Crystal  Space group  Theory  Volume [Å³ per atom]
Ti<sub>3</sub>VNi<sub>2</sub>  #227  r²SCAN  14.2
LaGa<sub>2</sub>P<sub>3</sub>  #44  r2SCAN+rVV10  22.8